GGA-PBEsol run on Ru3PtPdNi in Pmm2, orthorhombic finished: average DOS within approximately ±0.2 eV of the Fermi level = 1.529 states/eV per atom